First-principles data

Task: estimate the PBEsol result for BaScSiF in P4/nmm.
Answer: compression modulus 44 GPa

Q: What does PBEsol give for Al5SbAs4 in Immm?
A: The lowest Γ-point phonon frequency excluding acoustic modes (imaginary reported as negative) is 53.44 1/cm.